Calculated properties

gaseous Rh(MeCp)2, name: bis(methylcyclopentadienyl)rhodium | G0W0@ωB97X-D3(BJ)//ωB97X-D3(BJ) (remark: not checked against measurements) | binding energy of the occupied level numbered 13 from the HOMO, degenerate sets counted once 12.3 eV | binding energy of the occupied level numbered 14 from the HOMO, degenerate sets counted once 12.6 eV | binding energy of the occupied level numbered 15 from the HOMO, degenerate sets counted once 13.2 eV | binding energy of the occupied level numbered 16 from the HOMO, degenerate sets counted once 13.3 eV | binding energy of the occupied level numbered 17 from the HOMO, degenerate sets counted once 13.6 eV | binding energy of the occupied level numbered 18 from the HOMO, degenerate sets counted once 13.9 eV
polar Pca2₁ phase of HfO₂ with 12.5 cat.% Gd and compensating vacancies on 3.12% of O sites, (111) film at -2% biaxial strain, one quasi-random Hf28Gd4O62 cell, lowest unconstrained path found for polarization reversal in 32 formula units | HSE06 on r2SCAN+rVV10 geometries (remark: 4f levels left out) | theoretical band gap Eg (at the transition state) 5.14 eV
unmodified cobalt (0001), ordered monolayer of the thiol C6H5F9S (R-SH → RS* + ½ H2, R = 1H,1H,2H,2H-perfluorohexyl), 3.17 molecules per nm², 1 per cell | optB88-vdW on rev-vdW-DF2 geometries (remark: not checked against measurements) | ΔE_rxn per molecule (vs uncoated surface + gas, negative if favourable) -2.28 eV
amorphous Ta₂O₅ slab terminated with OH at an areal density of 4.7 nm⁻², etch step *Ta + *OH + HF(g) + HF(g) → *Ta-F + HF(g) + H2O(g) (HF turning OH into H2O, with a second HF as the proton's relay), at a site with one Ta that starts bonded to O at 1.88, O at 1.89, O at 1.90, O at 1.91 and O at 2.05 Å, 1.27 nm² cell | RPBE//r2SCAN+rVV10 (remark: not checked against measurements; a barrierless path may exist; a higher saddle may lie on the way; a lower path may exist; one patch of a glass that a learned potential made; the surface is metastable, as it has a lower form) | Ea (from the adsorbed state) 0.54 eV | TS energy relative to isolated reactants -0.34 eV | E(TS) − E(adsorbed products) 0.78 eV | effective barrier (largest energy rise from an earlier to a later state along the pathway, including desorption) 0.63 eV
gas-phase conversion of SiHCl₂OH to SiHCl(OH)₂ via protonolysis by H₂O with release of HCl | CCSD(T)//ωB97X-D3(BJ) (remark: the same calculation in ωB97M-V missed its lab check on activation energies; part of the path wasn't followed, so the barrier may be higher) | Δ‡H at 298 K (singlet PES, referenced to separated reactants) 58.0 kJ/mol
polar orthorhombic (Pca21) ZrO2 with Se on 1.56% of the anion sites, stress-free, Zr32O63Se cell, lowest unconstrained path found for polarization reversal in 32 formula units | HSE06 on r2SCAN+rVV10 geometries | theoretical band gap Eg (at the transition state) 4.05 eV
the reactant complex of the gas-phase ligand exchange Ti(N(CH3)2)3Cp + Al(CH3)3 → Ti(N(CH3)2)2(CH3)Cp + Al(N(CH3)2)(CH3)2, singlet | ωB97X-D3(BJ) | interatomic distance R(Ti-N) for the bond cleaved during the reaction 2.10 Å | Mayer bond order for the titanium–nitrogen bond that undergoes cleavage in the reaction 0.63 | interatomic distance R(Al-C) for the bond cleaved during the reaction 1.98 Å | Mayer bond order for the aluminum–carbon bond that undergoes cleavage in the reaction 1.04 | r_Ti–C (bond formed during the reaction) 3.78 Å | Mayer bond order (MBO) of the Ti–C bond created during the reaction 0.04
AlN(10-10), with one NH2 on each top Al and one H on each top N, surface Al atom (bonded to 3 N, and to F of the adsorbate; 1.8 Å below the adsorbate-free surface's top heavy atom) beside reacted WF6 (split into F5H2NW (with NH2 from the slab, on N) and F (on Al)), coverage 1.08 per nm² | HSE06 ΔSCF on r2SCAN+rVV10 geometries (remark: its lab check passed, but had no case like this; other products may be lower) | Al 2p3/2 chemical shift referenced to the substrate's own Al 2p3/2 line 0.36 eV
Ruddlesden-Popper-type Ca₅Hf₄O₁₃, stress-free, space group Cmc21, the ideal Ruddlesden-Popper cell's axes a ≤ b | r2SCAN+rVV10 (remark: this method missed its lab check) | ω_soft (E ∥ a) 186 cm^-1 | soft-mode frequency along the b axis 186 cm^-1 | soft-mode frequency ωs in the c direction 140 cm^-1 | fraction of the a-axis ionic permittivity due to the soft mode 0.14 | relative contribution of the soft mode to the lattice dielectric constant along b 0.14 | fractional soft-mode contribution to ε_ion along c 0.15
distorted form of the adsorbate-free c-TaN(100) surface, C atom (bonded to N and 5 Ta of the surface) of reacted CF (split into C (on N and Ta) and F (on Ta)), coverage 0.65 per nm² | r2SCAN ΔSCF on r2SCAN+rVV10 geometries (remark: not checked against measurements; the thin slab distorts; the surface is metastable, as it has a lower form; the slab is probably too thin, so it may be 0.4 eV off; other products may be lower) | C 1s BE shift from C with 4 bonded H neighbors in CH₄ vapor (WF of the adsorbate-free surface added) -3.36 eV | initial-state C 1s binding energy shift (vs. C bound to 4 H in gaseous CH₄, work function of the adsorbate-free surface added) 1.48 eV | final-state (FS) term of the C 1s CLS (ref. C bound to 4 H in CH₄ gas, adsorbate-free surface WF added) -4.84 eV
the reaction Al(CH3)3* + ZrCl4* → Al(CH3)3Cl* + ZrCl3* on Al-terminated D023-ZrAl3(110) | rev-vdW-DF2 (remark: this method missed its lab check) | barrier height from the separately adsorbed reactants 1.67 eV
α-cristobalite SiO₂(101) surface with a single-silanol density of 4.9 nm⁻², reaction O-V(NEtMe)3* → O-VH(NEtMe)2* + MeN=CHMe (β-hydride elimination; following O-H* + V(NEtMe)4 → O-V(NEtMe)3* + HNEtMe; the grafted V is bonded to one O of the surface), 1.63 nm² cell | ωB97M-V//r2SCAN+rVV10 with a CCSD(T) cluster correction (remark: not checked against measurements) | reaction energy to the separated products 2.31 eV | energy of reaction to the adsorbed products (desorption not included) 1.51 eV | desorption energy of the gaseous product 0.81 eV
cubic yttrium(III) oxide (space group Ia3̄), Ca_Y-Hᵢ pair, charge -1, spin 1/2, on the Y site with 6 O at a mean 2.28 Å, about C1 symmetry, nucleus: O with 1 H at 2.09 Å, 3 Y at 2.24 to 2.32 Å and 1 Ca at 2.38 Å, 2.09 Å from the atom with the most spin | HSE06 hybrid DFT (remark: this charge is never the stable one) | p-orbital spin population in the atom's PAW sphere 0.176 electrons
the gas-phase ion-pair formation e⁻ + TeH(NHtBu) → Te(NHtBu)⁺ + H⁻ + e⁻ | CCSD(T)//ωB97X-D3(BJ) (remark: not checked against measurements; a ground state's spin is unsure) | 0 K thermochemical limit for the reaction 9.25 eV
a Si dangling bond (backed by two Ge and one Si) near the interface of HfO2/SiO2 on Si0.75Ge0.25(001) strained to Si, 0.6 Å into the Si0.75Ge0.25 from interface 4, the lower (001) face of Si0.75Ge0.25 against SiO2, total charge 0, reaction: Si-F → bare Si + F in a nearby bond | HSE06 hybrid DFT (remark: one path at one site in one model; more than one step, with one saddle converged; not checked against measurements) | ΔE‡ (forward) 2.46 eV | activation energy for the reverse reaction, Ea,r 0.69 eV
a-In–Ga–Zn–O with cation ratio In:Ga:Zn = 1:4:1, O atom (bonded to 3 Ga; 2.80 Å from the defect) at an O vacancy holding one H (charge -1; as H on metal; the missing O was bonded to 1 In, 2 Ga and 1 Zn; nearest metals Ga at 1.7 Å, Zn at 2.1 Å, In at 2.3 Å, Ga at 2.6 Å and Ga at 3.4 Å) | r2SCAN meta-GGA (remark: such values missed their lab check; a learned potential made the glass; metals trap two of the electrons, and in HSE06 such forms are almost never as stable as charge +1; includes a lasting rearrangement of the glass) | ¹⁷O NMR quadrupolar coupling parameter C_Q 6.21 MHz | ηQ 0.12